Computed values

[LAK with a full core hole on r2SCAN geometries] amorphous oxide of In and Ga in the atomic ratio 1:5, mean spectrum of 8 random O atoms, defect-free, quenched sample 4, 1 eV broadening, energy scale calibrated to ZnO's measured peak (remark: such values missed their lab check; a learned potential made the glass): onset energy of the oxygen K-edge NEXAFS spectrum at the 0.25 Mb level = 532.55 eV, O K-edge absorption centroid position in the 528–548 eV window = 538.94 eV, position of the 1st of 2 absorption peaks at the O K edge = 534.4 eV, energy of the 2nd of 2 peaks in the O K-edge XANES = 539.9 eV
[HSE06] Pb2ZrTiO6 (space group R3m), Cr on Pb's site, on the 3a site with 9 O neighbours at a mean 2.77 Å, with the pure elements as reservoirs (remark: a lower state may be missing; a hybrid suits this metal reservoir poorly; not checked against measurements): defect formation energy at mid-gap = -1.00 eV, most stable charge state with the Fermi level at midgap = 0.00 e, defect formation energy at the valence band maximum (q = +3) = -5.24 eV, defect formation energy at the valence band maximum (q = +1) = -2.87 eV, defect formation energy at the valence band maximum (q = 0) = -1.00 eV, defect formation energy at the valence band maximum (q = -1) = 2.06 eV
[r2SCAN] ScAl (space group Pm-3m), Ar bound to the Sc vacancy (remark: not checked against measurements): log10 of the vacancy-to-host-atom ratio at which half of the argon is trapped at 100 °C = -51.0, log10 of the vacancy-to-host-atom ratio at which half of the argon is trapped at 400 °C = -28.4, log10 of the vacancy-to-host-atom ratio at which half of the argon is trapped at 800 °C = -18.0
[r2SCAN+rVV10//rev-vdW-DF2] reaction Al(CH3CH(CH2)CH3)2(CH3)* → Al(CH3CH(CH2)CH3)2* + CH3* on Al-terminated D023-ZrAl3(110) (remark: the same calculation in rev-vdW-DF2 missed its lab check): activation energy from the adsorbed reactant = 0.06 eV, apparent activation barrier, referenced to the gas-phase reactant = -1.56 eV
[r2SCAN] monoclinic ZrO2, lanthanum-niobium pair (La_Zr–Nb_Zr), in its lowest form at each charge (remark: not checked against measurements): P_min (q = 0), lowest principal value of the elastic dipole tensor Pij (P > 0 for expansion) = 7.1 eV, intermediate eigenvalue of the elastic dipole tensor in charge state 0 (positive for lattice expansion) = 12.1 eV, P1 in the 0 charge state (elastic dipole principal values ordered P1 ≥ P2 ≥ P3, positive for dilatation of the crystal) = 17.4 eV
[r2SCAN] rhombohedral YOF (space group R-3m), bismuth incorporated on the yttrium sublattice (Bi_Y): no. of unpaired electrons for defect charge +2 = 0.0, no. of unpaired electrons for defect charge +1 = 1, no. of unpaired electrons for defect charge 0 = 0.0, local magnetic moment on the Bi atom in charge state +1, within its PAW sphere = 0.15 μ_B
[HSE06 ΔSCF on r2SCAN geometries] argutite (GeO2), mercury incorporated on the germanium sublattice (Hg_Ge), charge -2, atom: Ge with 6 O at 1.80 to 1.94 Å, 2.9 Å from the defect (remark: such values missed their lab check): Ge 2p core-level shift (CLS) referenced to the ideal bulk crystal = -0.98 eV
[r2SCAN] TiAl3 (space group I4/mmm), Br bound to the Ti vacancy, Br next to 3 Ti and 9 Al, one Al atom moved from its own site to a site of Ti, including the vacancy's formation, Br taken from HBr with release of H2, removed Ti referred to the pure element (remark: not checked against measurements): E_sol (no ZPE) = 4.38 eV, solution energy E_sol including zero-point energy = 4.38 eV
[r2SCAN-D4//ωB97X-D3(BJ)] gas-phase dissociative ionization e⁻ + Zr(NHtBu)(OMe)3 → Zr(OMe)3 + NHtBu⁺ (rearranged) + 2 e⁻ (remark: not checked against measurements): 0 K thermochemical threshold energy = 8.81 eV
[HSE06 on r2SCAN+rVV10 geometries] h-BN-like AlN with 6.25% Hf and 2.08% compensating vacancies on the cation sublattice, constrained to be planar, clamped to the wurtzite phase's (0001) plane at -3% biaxial strain, one quasi-random Al44Hf3N48 cell (remark: not checked against measurements): film energy relative to the wurtzite-type film = 575.2 meV per formula unit
[r2SCAN on r2SCAN+rVV10 geometries] free-standing slab model of the anatase (I41/amd) TiO2 (101) surface containing 6 cation layers, 2×1 cell, bare, doped with 1 La for Ti and 1 interstitial H per 39 Å² cell, dopants in the outermost cation layer (remark: the same calculation in r2SCAN+rVV10 missed its lab check): segregation energy relative to the film center (negative if favorable) = -1.426 eV per La
[transition-state theory with Eckart tunneling on CCSD(T)//ωB97X-D3(BJ)] abstraction reaction Zn(CH3)2 + O → Zn(CH2)(CH3) + OH in the gas phase (remark: this method's rates of abstraction were about tenfold off measurements; in ωB97M-V at 300 °C it's limited by collisions, so only an upper bound; overstated, as the saddle lies below the reactants; the pair may be trapped as a complex; its basis overbinds saddles with such heavy atoms, so the barrier is probably too low): log10 k_HPL at 100 °C (k in cm³/molecule/s) = -9.2, log10 k_HPL at 200 °C (k in cm³/molecule/s) = -9.2, log10 k_HPL at 300 °C (k in cm³/molecule/s) = -9.1, log10 k_HPL at 400 °C (k in cm³/molecule/s) = -9.1
[TASK] O vacancy near the interface of amorphous SiO2 on single-layer MoS2, 3.5 Å into the amorphous SiO2 from interface 2, at a site bonded to 2 Si (remark: one site in one model; shallow levels aren't counted; includes a wider rearrangement of the stack): lowest-energy charge state when the Fermi level lies at the monolayer MoS2 valence-band edge = 2 e, energetically most favourable defect charge with the Fermi level at the CB edge of a single MoS2 layer = 0.00 e
[r2SCAN+rVV10] antipolar orthorhombic (Pbca) ZrO2 with Eu on 12.5% of the cation sites and compensating vacancies on 3.12% of the O sites, stress-free, one quasi-random Zr28Eu4O62 cell: volume per cation = 34.59 Å3
[r2SCAN] amorphous oxide of Ga and Zn in the atomic ratio 1:5, Zn atom (bonded to 4 O; 3.54 Å from the defect) at interstitial H (charge -1; as a hydroxyl; nearest metals Zn at 2.4 Å, Zn at 2.6 Å, Zn at 2.7 Å, Zn at 2.7 Å and Zn at 2.7 Å) (remark: such values missed their lab check; a learned potential made the glass; metals trap two of the electrons, and in HSE06 such forms are almost never as stable as charge +1; includes a lasting rearrangement of the glass): ⁶⁷Zn NMR quadrupolar coupling parameter C_Q = 31.4 MHz, asymmetry ηQ of the quadrupole coupling tensor = 0.51
[r2SCAN] H atom in an interstitial position near the boundary between monoclinic ZrO2(001) and amorphous SiO2, 1.5 Å into the amorphous SiO2 from interface 1, bonded to 1 O at charge +1, bonded to 1 Si at charge -1, Fermi level at the VBM of monoclinic ZrO2, against H2 molecules (remark: one site in one model; includes a wider rearrangement of the stack; not converged with the cell's size; its depth differs with its charge; not checked against measurements): E^f (q = +1) = -3.18 eV
[PBEsol on HSE06 geometries] Si, sulfur-selenium pair (S_Si–Se_Si), charge +1, spin 1/2, about C3v symmetry, nucleus: S with 3 Si at 2.29 Å, part of the defect, 2.29 Å from the atom with the most spin (remark: probably depends on the cell's size; sensitive to the k-mesh; the isotropic part lacks core polarization): isotropic ³³S hyperfine constant = 94.8 MHz, anisotropic ³³S hyperfine parameter b (A∥ = a + 2b) = 0.51 MHz
[rev-vdW-DF2] *CH4 → *CH3 + *H on the Al/Ru-terminated RuAl(110) facet (remark: not checked against measurements): reaction energy for separately adsorbed reactants and products = -0.20 eV
[RPBE] single W adatom on Cu(111) with 0.25 ML Mn substituted into the top layer (remark: the same calculation in r2SCAN+rVV10 missed its lab check on metal adatoms; functionals disagree on its spin; the added element's arrangement is assumed): E_ads (vs. isolated atom, negative = bound) = -3.791 eV
[rev-vdW-DF2] reaction Mo(CH2CHCH2)Cp(CO)2* + O* → Mo(CH2CCH2)Cp(CO)2* + OH* on Mo(111) (remark: this method missed its lab check): reaction barrier referenced to the separately adsorbed reactants = 1.49 eV
[HSE06] HfZrO4 (space group Pc), S on O's site, polar orthorhombic phase, Hf and Zr in alternate (001) planes, charge -1, spin 1/2, on the O site with 1 Hf and 2 Zr at a mean 2.11 Å, about C1 symmetry, nucleus: Zr with 7 O at 2.09 to 2.22 Å, 3.19 Å from the atom with the most spin (remark: hardly checked against measurements for such a metal; the orbital term is left out, and may be large; the isotropic part lacks core polarization): ⁹¹Zr anisotropic hyperfine coupling constant b (A∥ = a + 2b) = -5.89 MHz
[r2SCAN] CdSe (space group F-43m), in tension along [111], other stresses relaxed: minimum Cd–Se distance at maximum stress among atoms that are neighbors in the unstrained crystal = 2.68 Å, d_max(Cd–Se) at peak stress over pairs that are neighbors at zero strain = 2.98 Å
[transition-state theory with Eckart tunneling on r2SCAN-D4//ωB97X-D3(BJ)] abstraction reaction RhH(CO)4 + Cl → Rh(CO)4 + HCl in the gas phase (remark: not checked against measurements; in ωB97M-V at 300 °C it's limited by collisions, so only an upper bound; overstated, as the saddle lies below the reactants): log10 k_HPL at 100 °C (k in cm³/molecule/s) = -9.4, log10 k_HPL at 200 °C (k in cm³/molecule/s) = -9.3, log10 k_HPL at 300 °C (k in cm³/molecule/s) = -9.3, log10 k_HPL at 400 °C (k in cm³/molecule/s) = -9.3
[LAK on r2SCAN geometries] amorphous InGaZnO4, In atom (bonded to 5 O; 3.68 Å from the defect) at an O vacancy with one H 3.5 Å away (charge -1; as H on metal; the missing O was bonded to 3 In and 1 Ga; the metals nearest to the vacant site are In at 1.6 Å, In at 1.8 Å, In at 2.2 Å, Zn at 3.5 Å and Ga at 3.6 Å) (remark: such values missed their lab check, which had only other elements; a learned potential made the glass; metals trap two of the electrons, and in HSE06 such forms are almost never as stable as charge +1): nuclear quadrupole interaction constant C_Q(¹¹⁵In) = -120 MHz
[optB88-vdW on rev-vdW-DF2 geometries] bare CoSi2(111), ending in a Si-Co-Si trilayer, ordered monolayer of the carboxylic acid C13H26O2 (R-COOH → RCOO* + ½ H2, R = dodecyl), 4.1 molecules per nm², 2 per cell (remark: not checked against measurements): ΔE_rxn per molecule (vs uncoated surface + gas, negative if favourable) = -2.54 eV
[HSE06 on r2SCAN geometries] ZnTe (F-43m) with a substitutional sodium concentration of 1.1×10²¹ cm⁻³ (6.25% of the zinc sublattice), periodic array of neutral dopants, at the undoped r2SCAN+rVV10 lattice, no spin-orbit coupling (remark: not checked against measurements): depth of the Fermi level below the VBM (pristine host, same hole density, compensating jellium) = 0.260 eV
[PBE0-D3(BJ)//ωB97X-D3(BJ)] O⁺ + WCl4(py) + 2 e⁻ channel of gas-phase electron-impact ionization of WOCl4(py), py: pyridine (remark: not checked against measurements): 0 K thermochemical threshold energy = 19.45 eV
[r2SCAN+rVV10] Si0.5Ge0.5(100) surface with OH on the Si atom and H on the Ge atom of every dimer, on alternating sides of the dimer row, etch step (*Ge)2(*GeH)Si(OH) + HF(g) + H2O(g) → (*Ge)(*GeH)SiF(OH) + *GeH + H2O(g) (HF breaking the Si-Ge back bond, with H2O as the proton's relay), at the Si that starts bonded to O at 1.66, Ge at 2.39, Ge at 2.39 and Ge at 2.46 Å, whose 2.39 Å bond breaks, 1.22 nm² cell (remark: one random arrangement of the alloy): post-reaction outward dipole of the simulation cell minus that of the pre-reaction surface (any gas-phase product excluded) = -0.25 e Å
[r2SCAN] 4H-SiC, scandium-vacancy pair (Sc_Si–V_Si), on the hexagonal site of Si and the quasi-cubic site of Si, net spin 2 μB at charge -1 and 3 μB at charge -2, in a metastable form at charge -1 (remark: the same atoms are lower as another defect; may be a broken-symmetry spin state; the spin is unsure; the pair isn't bound at some charges; such energies were too low in their lab check): vertical optical emission energy, conduction band to defect, charge -1 before capture = 1.10 eV, E_abs for electron photoemission to the conduction band from q = -2 (vertical) = 1.55 eV, vertical transition energy for radiative hole capture, initial charge state -2 = 1.06 eV, vertical absorption energy for exciting a valence band electron to the defect at charge -1 = 1.51 eV
[r2SCAN on HSE06 geometries] sapphire (Al2O3), calcium-hafnium pair (Ca_Al–Hf_Al), charge +2, spin 1, about C1 symmetry, nucleus: O with 3 Al at 1.87 to 1.94 Å, 1 O at 2.13 Å and 1 Ca at 2.14 Å, 5.83 Å from the atom with the most spin (remark: in a test radical the isotropic part was over 25% off the all-electron value): ¹⁷O Fermi contact term = -41.9 MHz, ¹⁷O anisotropic hfi parameter (A∥ − a)/2 = -34.6 MHz
[rev-vdW-DF2] low-cristobalite SiO2(101) (single-silanol coverage: 4.9 nm⁻²), band of the Si-O stretch of OH bonded to Si (mixed with the bend of OH bonded to Si; motion of the slab's own bonds; 9 modes per cell) at the reacting site before the step O-H* + Hf(OMe)4 → O-Hf(OMe)3* + MeOH, 1.6 nm² cell (remark: not checked against measurements): IR intensity per cell with the field normal to the surface = 610 km/mol
[r2SCAN+rVV10 on rescaled r2SCAN geometries] RhSi (space group Pnma), iodine hopping between interstitial positions, at rest I takes a site of Si and pushes that atom out (remark: not checked against measurements; the lowest interstitial has a host atom off its site, which may take a high barrier to reach; the small cell strains the interstitial, raising its energy; the small cell strains the saddle, raising its energy; a lower path may have been missed): diffusion barrier in the (100) plane without zero-point correction = 3.08 eV, diffusion barrier in the (100) plane with r2SCAN zero-point correction = 3.07 eV